DFT results

formula, case, method, remark, "ΔBE F 1s vs. gaseous C4F6 reference (F bonded to C, r(F–C) 1.35 Å) [eV]", "initial-state part of the F 1s shift (relative to F bonded to C in gaseous C4F6, F-C 1.35 Å) [eV]", "final-state (screening) part of the F 1s shift (relative to F bonded to C in gaseous C4F6, F-C 1.35 Å) [eV]"
aminated m-HfO2(001) with 3.8 bridging NH2/nm² and 3.8 bridging OH/nm², "F atom (bonded to 2 Hf of the surface) of reacted hexafluorobutadiene (split into C4F5 (on O) and F (on Hf)), coverage 0.95 per nm²", r2SCAN ΔSCF on r2SCAN+rVV10 geometries, "not checked against measurements; the surface is metastable, as it has a lower form; other products may be lower", -4.23, -2.32, -1.91